O$_4$TaTi in Cmmm, orthorhombic, (010)-oriented surface, film thickness 6.8 Å; DFT (PBE); surface energy γ 0.40 J m-2